First-principles data

| compound | symmetry | system | observed | theory | result |
|---|---|---|---|---|---|
| K10Pd2S7 | P-1 | - | - | r2SCAN+rVV10 | calculated band-gap energy 1.15 eV |
| BiMnO2(OH) | Cc | - | - | BEEF-vdW | net spin moment 0.00 μ_B/atom |
| EuTh(BO3)2 | R-3 | - | - | r2SCAN+U, with Eu²⁺ and U = 5 eV | energy gap Eg including the 4f states at the r2SCAN+U level 2.87 eV |
| Cr1 F6 Ni1 Rb1 | F-43m | - | - | r²SCAN | crystallographic density Dx 4.18 g/cm³; cohesive energy 4.38 eV per atom |
| Ba1 Ir1 K3 O5 | P1 | - | - | r²SCAN | formation enthalpy -1.56 eV per atom |
| K1 O6 V3 | P-1 | - | - | r2SCAN+U | crystallographic density Dx 3.34 g/cm³ |
| K1 Sb1 | P21/c | - | band gap = 0.9 eV | HSE | calculated smallest valence-to-conduction band separation at the same k-point 1.25 eV |
| RbReO4 | I41/a | - | - | r2SCAN+rVV10 | calculated band-gap energy 4.68 eV |
| Li7Zn2F11 | P1 | - | - | r²SCAN | net spin moment 0.00 μ_B/atom |
| Mg3 Ni1 O4 | Pm-3m | - | - | r2SCAN+U | largest atomic magnetic moment 1.65 μ_B; Js 0.00 T; energy advantage of parallel spin alignment over the best alternative arrangement -138 meV per magnetic atom |
| Ag4 Cu2 Ga3 Li3 | I4/mmm | - | - | r²SCAN | net spin moment 0.00 μ_B/atom |
| A15 V3Si | Pm-3n | NSP calculation | V3Si (Pm-3n): density = 5.7 g/cm³ (298 K) | r²SCAN | crystallographic density Dx 5.87 g/cm³; cohesive energy 5.18 eV per atom; N(EF) 1.75 per eV per atom |
| Mg7 Mn2 O9 | P-31m | - | - | r2SCAN+U | calculated smallest valence-to-conduction band separation at the same k-point 3.43 eV |
| Br12 Si5 | R3 | - | - | r2SCAN+D4 | net spin moment 0.00 μ_B/atom |
| Au1 P1 S4 | P-1 | - | - | GGA-PBE | crystallographic density Dx 2.74 g/cm³; E_hull (compound itself excluded from the hull) -58 meV per atom; cohesive energy 3.32 eV per atom |
| KP | P212121 | - | - | r²SCAN | B0 21 GPa |
| Bi5 Ca4 Li7 | I-4 | - | - | HSE | calculated band-gap energy 1.66 eV |
| Y2MnSi2 | Ibam | - | - | r²SCAN | net spin moment 0.00 μ_B/atom |
| ordered Ba0.75Ca0.25Se | P-3m1 | - | - | GGA-PBE | net spin moment 0.00 μ_B/atom |
| F6 Mg1 Pb1 Rb2 | Fm-3m | - | - | HSE | calculated smallest valence-to-conduction band separation at the same k-point 6.72 eV; crystallographic density Dx 4.93 g/cm³; E_hull (compound itself excluded from the hull) 15 meV per atom |
| Cu2CdSiSe4 | Pmn21 | - | - | r2SCAN+rVV10 | calculated band-gap energy 0.82 eV |
| C1 I1 Y1 | C2/m | - | band gap = 0 eV (a metal, no gap) | HSE | calculated band-gap energy 0.00 eV |
| perovskite CuSeO3 | - | - | - | r2SCAN+rVV10 | crystallographic density Dx 5.53 g/cm³; E_hull (compound itself excluded from the hull) -9 meV per atom; cohesive energy 3.90 eV per atom |
| Bi4 La3 Pt3 | I-43d | - | - | r²SCAN | net spin moment 0.00 μ_B/atom |
| Ba1 Cr1 F6 K1 | F-43m | - | - | r2SCAN+U | calculated band-gap energy 4.33 eV |
| MgTi4N2 | R-3m | - | - | r²SCAN | net spin moment 0.00 μ_B/atom |
| Cl6 Mn1 Re1 | P312 | - | - | r2SCAN+U | formation enthalpy -1.16 eV per atom |
| Ca1 H6 Th1 | P4/mmm | - | - | r2SCANh | volume 9.6 A^3/atom |
| O11 P4 Sr1 | P1 | - | - | r²SCAN | volume 15.1 A^3/atom |
| KCaI3 | Cmcm | - | density = 3.81 g/cm³ | r²SCAN | crystallographic density Dx 3.75 g/cm³; E_hull (compound itself excluded from the hull) -3 meV per atom; cohesive energy 3.15 eV per atom |
| Al1 Bi2 Fe1 O6 | C2/m | - | - | r2SCAN+U | formation enthalpy -1.94 eV per atom |
| Br8 O2 P2 | P-1 | - | - | r2SCAN+D4 | crystallographic density Dx 3.29 g/cm³; E_hull (compound itself excluded from the hull) 37 meV per atom |